Crystal & Space group & Functional & Formation energy [eV atom⁻¹] \\
\hline
Zr$_{3}$Si$_{3}$N$_{8}$ & #146 & PET-OMAD-S (machine-learned potential) & -1.24 \\